When the gas-phase reaction SbH2Me → SbH2 + Me is calculated with PBE0-D3(BJ), the Sb-C internuclear distance to the outgoing ligand in the undissociated reactant is 2.161 Å, the total WMBO to the leaving ligand is 0.98, the k_rel (relaxed force constant) of the bond undergoing dissociation is 206 N/m, the net Bader charge on the leaving group in the reactant is -0.32 e and the electronic dissociation energy with fragments kept at their geometries in the reactant is 282 kJ/mol.